TASK gives interstitial H near the SiO2/Si(110) interface (Δz = 7.7 Å into Si from interface 1, 2 Si bonded in the +1 state, 1 Si in the -1 state) (remark: one site in one model; shallow levels aren't counted) a stable charge state q for EF = EV (Si) of 1 e and a q(EF = EC), Si of -1 e.